Calculated properties

DD-RSH-CAM gives a native tellurium interstitial in chalcopyrite copper aluminum telluride (remark: further charges may be stable) a transition level above valence band (0/-2) of 1.88 eV and a transition level below conduction band (0/-2) of 0.70 eV. r2SCAN+rVV10 with HSE06 band edges predicts that the selenium vacancy in CdIn$_4$As$_4$Se (R3m, no. 160) has a transition level above valence band (+2/0) of 0.07 eV and a transition level below conduction band (+2/0) of 0.37 eV.